DFT results

Q: What does r2SCAN+rVV10 give for Co2Mn3SiO10(OH)2 (space group Pm, #6)?
A: The calculated density is 5.25 g/cm3, the decomposition energy ΔEd (compound minus competing phases) is 42 meV/atom and the cohesive energy is 5.07 eV atom⁻¹.

Task: estimate the r2SCAN+U result for AgFeF5 (space group C2/c, #15).
Answer: net magnetic moment μ 0.0 μB per atom

Task: estimate the DFT-HSE06 result for Ba6Si2OS (space group R-3, #148).
Answer: computed minimum direct band gap 1.05 eV

Task: estimate the DFT-HSE06 result for KZr3F13 (space group R-3m).
Answer: computed energy band gap 7.8 eV